Computed values

orthorhombic In5GaP3As3 (space group Pmm2, #25), Ge(P) center (site 3 of 3), on 1 of 6 sublattice sites
functional: r²SCAN
a: 4.156 Å
b-axis length: 4.197 Å
c-axis length: 18.14 Å
average distance from the dopant site to its 4 nearest neighbors: 2.612 Å
volumetric strain based on volume per atom: 0.966 %

Rb2Co2NiS4 (space group Fmmm), neutral Ni vacancy, 36-atom cell, from the pure elements
functional: vdW-DF2
remark: doubtful: it includes the strain energy of another functional's geometry
E_form: 1.16 eV

tetragonal SrCaMg8Ge6 (space group I4/mmm, #139)
functional: r²SCAN
volume: 22.3 Å^3/atom

triclinic Mg2In2La2PtLi (space group P1, #1)
functional: r²SCAN
density of states N(E) averaged over approximately E_F ± 0.4 eV: 0.558 states/eV per atom

Cd2OS (space group Cmc21), (110) surface, 7.0 Å film
functional: AM05
remark: doubtful: the cells may differ in a second way, such as a distortion that only some of them made, so their differences needn't come from the stated change
electron affinity χ: 4.46 eV

trigonal Hf3Zr3C2N4 (space group P3m1, #156), neutral V(Zr) center (site 3 of 3), pure-element reservoirs, 36-atom supercell
functional: r²SCAN+SOC
remark: doubtful: it includes the strain energy of another functional's geometry
E_form: 4.78 eV

Ti3Rh2In3 (space group P-62m), Hf substituting for Ti, 1 in 9
functional: HSE
ΔE_sub: -0.09 eV

orthorhombic NaAuO2 (sodium aurate) (space group Cmcm, #63), (100) facet, 7.2 Å slab
functional: r²SCAN
ionization energy: 4.82 eV

monoclinic SrSnS2(100) slab (space group P2_1/m, #11), 12.6 Å slab
functional: r²SCAN+D3(BJ)-ATM
γ_surf: 0.53 J/m^2

trigonal CsLiHgF6(11-20) slab (space group P312, #149), 8.2 Å slab
functional: GGA-PBEsol
average nearest-neighbor distance ⟨d_NN⟩: 2.014 Å
vertical distance between the film's topmost and bottommost nuclei: 7.691 Å
shortest interatomic distance d_min: 1.804 Å

tetragonal RhAuIn4(101) slab (space group P4/mmm, #123), 3.7 Å slab
functional: HSEsol
remark: doubtful: it includes the strain energy of another functional's geometry
γ_surf: 0.83 J/m^2

TiS (space group P63/mmc), Se substituting for S, 6.25% Se
functional: HSE12
density of states N(E) averaged over approximately E_F ± 0.4 eV: 0.317 states/eV per atom